Pt1 S4 Se2 Sn1 Ti1 in Cm
functional: HSE06+D3
volume per atom: 21 Å^3/atom

Mo1 Se1 Te1 in Imm2
functional: rVV10
volume per atom: 24 Å^3/atom

rock-salt InSe in Fm-3m
functional: DFT-PBEsol
volume per atom: 25 Å^3/atom

ordered PdSe<sub>0.25</sub>S<sub>1.75</sub> in P3m1
functional: rVV10
volume per atom: 19 Å^3/atom

lanthanum gold gallium germanide La<sub>3</sub>AuGa<sub>3</sub>Ge<sub>2</sub> in P-62m
functional: PET-MAD-S 1.6 (machine-learned potential)
volume per atom: 23 Å^3/atom

intermetallic Ti<sub>5</sub>InBi<sub>2</sub> in I4/mcm
functional: DFT (r2SCAN)
volume per atom: 19 Å^3/atom

Au3 Br1 Cl2 Te6 in P1
functional: BEEF-vdW
volume per atom: 31 Å^3/atom

Sr2CdO3 in Immm
functional: MACE-MPA-0 (machine-learned potential)
volume per atom: 16 Å^3/atom